compound  space group  functional  remark  result
InB5N6  Cm  HSE06@PBE  -  theoretical bandgap energy 1.9 eV
SnPbSSe  Pm  DFT (LDA)  doubtful: the k-points may have missed a band edge, or a crossing of bands  directionally averaged hole effective mass (harmonic mean) 0.277 m_0